Simulation summary

| compound | symmetry | case | method | ¹⁷O Fermi contact term [MHz] | ¹⁷O dipolar hyperfine coupling T (A∥ = a_iso + 2T) [MHz] | electric quadrupole interaction constant eQV_zz/h of O-17 [MHz] | net spin within the atom's Voronoi cell [electrons] |
|---|---|---|---|---|---|---|---|
| α-quartz SiO2 | P3221 | N on O's site next to interstitial Na, charge +1, spin 1/2, about C1 symmetry, nucleus: O with 2 Si at 1.60 to 1.61 Å, 2.69 Å from the atom with the most spin | PBEsol on HSE06 geometries | -1.16 | -5.79 | -4.94 | 0.033 |